DFT results

Cr3N2, slab model of the (0001) surface, about 7 Å thick, with O for the outermost N
functional: HSE06
vacuum work function: 5.08 eV

MgZrZn2, (110) film, about 12 Å thick
functional: r²SCAN
vacuum work function: 4.37 eV

Ir3PtGa4 (110) surface [P4/mmm, no. 123], 10.3 Å film
functional: vdW-DF3-opt2
vacuum work function: 5.15 eV

ScNiGa2 [Cmcm], (001) surface, 6.4 Å film
functional: PBEsol
vacuum work function: 4.19 eV

Zr2NiZn3, (10-10) film, about 9 Å thick (on the ordered crystal's own axes), with Li for the outermost Zn
functional: BEEF-vdW
vacuum work function: 3.63 eV

LaAuInGa2 (100) surface [Imm2, no. 44], 6.5 Å film
functional: LDA
vacuum work function: 4.12 eV

FeRhSe2 [P-4m2], sheet, 1 layer
functional: r2SCAN-L
vacuum work function: 4.05 eV

CaYPd4Al2 (11-20) surface [P-6m2, no. 187], 8.6 Å film
functional: PBEsol
vacuum work function: 3.84 eV

BaPt3As (110) surface [Cmcm, no. 63], 10.9 Å film
functional: PBEsol
vacuum work function: 3.69 eV

Cr2As (100) surface [P4/nmm, no. 129], 7.0 Å film
functional: r²SCAN
vacuum work function: 4.19 eV

Sr4RhAg2 (110) surface [C2/m, no. 12], 4.4 Å film
functional: PBEsol
vacuum work function: 2.37 eV

FeRhNi2 (100) surface [I4/mmm, no. 139], 8.9 Å film
functional: PBEsol
vacuum work function: 4.83 eV

Pt4Ni5, slab model of the (100) surface, about 8 Å thick ({110} on the underlying cubic axes)
functional: optPBE-vdW
vacuum work function: 5.07 eV

Au2Bi3 (0001) surface [P6_3/mmc, no. 194], 20.0 Å film
functional: LDA
vacuum work function: 4.25 eV

Sr2Au2Sb (010) surface [Immm, no. 71], 9.9 Å film
functional: PBEsol
vacuum work function: 3.62 eV

MgYAl (10-10) surface [P6_3/mmc, no. 194], 13.1 Å film
functional: r2SCAN+SOC
vacuum work function: 3.58 eV

NbNi2Sn (110) surface [Fm-3m, no. 225], 8.7 Å film
functional: HSE12s
vacuum work function: 4.58 eV

D03 Fe3Ge (110) surface, 4.0 Å film
functional: r²SCAN
vacuum work function: 4.51 eV

LaAu2Ag2 (100) surface [I4/mmm, no. 139], 6.0 Å film
functional: EV93
vacuum work function: 3.08 eV

LaPd2Ga (10-10) surface [P6_3/mmc, no. 194], 11.4 Å film
functional: PBEsol
vacuum work function: 3.44 eV

TaRu3Al2 (110) surface [P4/mmm, no. 123], 8.7 Å film
functional: HSE06
vacuum work function: 4.59 eV

LaCuIn2 (100) surface [Cmcm, no. 63], 9.0 Å film
functional: r2SCAN+SOC
vacuum work function: 3.55 eV

Sc2Cu2In [P4/mbm], (100) surface, 14.3 Å film
functional: r2SCAN+D3(BJ)+SOC
vacuum work function: 3.42 eV

LaCoAl [P21/c], (010) surface, 8.8 Å film
functional: SCAN+rVV10
vacuum work function: 3.31 eV

RuIrCo3, slab model of the (010) surface, about 7 Å thick (on the ordered crystal's own axes), with Rh for the outermost Co
functional: PBEsol
vacuum work function: 5.28 eV

YB6 (110) surface [Pm-3m, no. 221], 11.5 Å film
functional: LDA
vacuum work function: 5.42 eV
experimental value: YB6 (Pm-3m): work function = 2.22 eV (thermionic emission)

Pt4NiCu4 (001) surface [I4/mmm, no. 139], 3.7 Å film
functional: PBEsol
vacuum work function: 5.28 eV

Hf2Ti2Se5Te3 [Pm, no. 6], ultrathin sheet, 1 layer
functional: rVV10
vacuum work function: 5.10 eV

V6Au, slab model of the (10-10) surface, about 10 Å thick ({541} on the underlying cubic axes), with Nb for the outermost V
functional: r²SCAN
vacuum work function: 4.15 eV

hcp Ba [P63/mmc], (0001) surface, 14.2 Å film
functional: LDA
vacuum work function: 2.56 eV
experimental value: Ba (Im-3m): work function = 2.52 eV (thermionic)

LaPt2B2C (100) surface [I4/mmm, no. 139], 3.8 Å film
functional: r²SCAN
vacuum work function: 3.90 eV

CaMg2Cu4 [I4/mmm], (100) surface, 6.6 Å film
functional: HSE06
vacuum work function: 3.97 eV